{"formula": "MgSnSeTe", "sg": "P4/mmm, tetragonal", "case": "+1.5% uniaxial strain along [110], other dimensions held", "xc": "PBE", "mean distance to the nearest neighbour [Å]": 2.988, "shortest distance from Mg to its first shell of neighbours [Å]": 2.988, "longest distance from Mg to its first shell of neighbours [Å]": 3.053}
{"formula": "BaSrRu2O6", "sg": "Imm2, orthorhombic", "xc": "LDA", "formation energy [eV/atom]": -2.13}
{"formula": "K5CoO4", "sg": "Pmn21", "xc": "r2SCAN", "largest spin moment on one atom [μB]": 2.880}
{"formula": "Bi2MnAlO6", "sg": "I4/m, tetragonal", "xc": "LDA", "formation energy [eV/atom]": -2.03}